Formula; Symmetry; Case; Functional; Result
Zn2PN3; Cmc21; biaxially strained by +1% in the (010) plane; r²SCAN; "E_strained − E_unstrained 2.403 meV per atom; direction-averaged in-plane stress σip (positive for tension) 3.655 GPa"
intermetallic Sc2ZnAl3; R-3m; biaxially strained by +0.75% in the (0001) plane; PBEsol; "mean density of states in a window of roughly ±0.2 eV centred on EF 0.727 states/eV per atom; E_strained − E_unstrained 1.316 meV per atom; direction-averaged in-plane stress σip (positive for tension) 1.563 GPa"
tin bromide SnBr2; C2/m; -; vdW-DF-cx; volume per atom 31 A^3/atom
MgGe3S2Se2; R-3m; -; HISS; "theoretical smallest valence-to-conduction band gap at the same k-point 0.996 eV; directionally averaged hole effective mass (harmonic mean) 0.170 m₀"